| Formula | Symmetry | System | Functional | Remark | Result | measured |
|---|---|---|---|---|---|---|
| C6H4ClN3 | P-1 | - | r²SCAN+rVV10 | doubtful | hole conductivity effective mass (directional harmonic mean) 4.028 m_e | - |
| Sr2Pt6Sn | C2/m | - | PET-OMat-S (machine-learned potential) | - | lowest q = 0 optical phonon frequency ν_opt (minus sign if imaginary) 60.46 cm⁻¹ | - |
| Mn2Ni5Co | P3m1 | - | MEAM (force field) | - | average volume per atom 11.3 Å³ per atom | - |
| CrGe2F6 | P-1 | - | LDA+U | - | largest local spin magnetic moment μ_spin 3.721 μ_B | - |
| Ga2S3 (gallium sesquisulfide) | Cm | +0.8% uniaxial deformation along [001] | DFT-HSE06 | - | theoretical smallest valence-to-conduction band gap at the same k-point 2.611 eV | unstrained Ga2S3 (α, monoclinic, Cc): optical gap = 3.44 eV |
| LuBiO2 | R-3m | - | MACE-MPA-0 (machine-learned potential) | - | formation energy -2.65 eV/atom | - |
| TiNiSi3 | Cmmm | - | DFT-PBEsol | - | bulk modulus B_0 152 GPa | - |
| NiGeTe2 | P4/nmm | - | rev-vdW-DF2 | - | near-Fermi-level density of states (DOS, window half-width ≈ 0.2 eV) 0.650 states/eV per atom | - |
| C8H6S2 | P2_1/c | [001], [010] shear strain component = +2.4% | r²SCAN+D3(BJ) | - | average nearest-neighbor distance ⟨d_NN⟩ 1.197 Å; distance from carbon to the closest atom in its first coordination shell 1.078 Å; largest C–ligand distance in the first coordination shell 1.438 Å | - |
| HfZr4C4N | I4/mmm | - | SevenNet-l3i5 (machine-learned potential) | - | formation energy -1.09 eV/atom | - |
| RhCoHgAl | F-43m | - | DFT-PBEsol | - | lowest q = 0 optical phonon frequency ν_opt (minus sign if imaginary) 165.8 cm⁻¹ | - |
| La2Pt2CuAuZn4 | P-4m2 | +0.75% uniaxial deformation along [110] | DFT-r2SCAN | - | lattice parameter a 4.169 Å; lattice constant c 11.17 Å; density 10.18 g/cm³; average nearest-neighbor distance ⟨d_NN⟩ 2.681 Å; distance from copper to the closest atom in its first coordination shell 2.542 Å; largest Cu–ligand distance in the first coordination shell 2.542 Å | - |
| ordered PbMgS0.5Se1.5 | P3m1 | - | SCAN0 | - | theoretical E_g 2.51 eV | - |
| MnPt5 | Cmmm | - | DFT-PBEsol | - | lattice parameter a 3.876 Å; length of lattice vector b 11.67 Å; lattice constant c 3.895 Å; density 19.41 g/cm³; average nearest-neighbor distance ⟨d_NN⟩ 2.712 Å | - |
| Ba3Zn2Sn4 | C2/m | biaxially strained by -1% in the (001) plane | SevenNet-l3i5 (machine-learned potential) | - | strain energy per atom 1.192 meV/atom; average in-plane stress (σ_xx + σ_yy)/2 (tensile > 0) -0.594 GPa | - |
| C2H4N2O2 | P2_1/c | P = 1.5 GPa | DFT (LDA) | - | effective mass of electrons 1.32 m_e | - |
| CoB (cobalt monoboride) | P-6m2 | - | PBEsol+SOC | - | near-Fermi-level density of states (DOS, window half-width ≈ 0.2 eV) 0.420 states/eV per atom | - |
| Fe2Pt2PdNi2 | C2/m | +1% uniaxial deformation along [001] | DFT-r2SCAN | - | magnetic moment per atom 1.23 μ_B/atom | - |
| ordered CrSeCl0.5I0.5 | Pmm2 | biaxially strained by +3% in the (001) plane, cell otherwise fixed | DFT-HSE06 | - | largest local spin magnetic moment μ_spin 3.181 μ_B | - |
| Cs2SnF6 | Fm-3m | - | SevenNet-l3i5 (machine-learned potential) | - | average volume per atom 22.7 Å³ per atom | - |
| HfIrIn5 | P4/mmm | - | PET-MAD-S 1.6 (machine-learned potential) | - | C44 27.40 GPa; polycrystalline Poisson's ratio ν (Hill average) 0.350; polycrystalline P-wave velocity 3.513 km s⁻¹; polycrystalline transverse sound velocity 1.688 km s⁻¹; Debye temperature from elastic constants 202.6 K | - |
| γ-titanium monoaluminide | - | - | TPSS | - | theoretical E_g 0.00 eV | TiAl (phase not stated): band gap = 0 eV (metallic, no gap) |
| K2CaTiSe4 | P2/m | - | optPBE-vdW | - | theoretical smallest valence-to-conduction band gap at the same k-point 0.151 eV | - |
| Ca2Ni4AgAs3 | P-4m2 | - | DFT-PBEsol | - | near-Fermi-level density of states (DOS, window half-width ≈ 0.2 eV) 0.537 states/eV per atom; polycrystalline shear modulus in the Voigt-Reuss-Hill approximation 35.85 GPa; Young's modulus (Voigt–Reuss–Hill average) 97.32 GPa; C11 170.4 GPa; C12 58.63 GPa; C13 103.5 GPa | - |